Formula; System; Method; Remark; ²⁷Al isotropic hyperfine coupling constant [MHz]; ²⁷Al anisotropic hyperfine constant b (A∥ = a + 2b) [MHz]
2H-aluminum nitride; mercury on the aluminum site (HgAl), charge +1, spin 1, about Cs symmetry, nucleus: Al with 4 N at 1.88 to 1.90 Å, 1.9 Å from the atom with the most spin, mean of 2 alike; DD-PBE0 on HSE06 geometries; the isotropic part lacks core polarization; -9.88; 0.37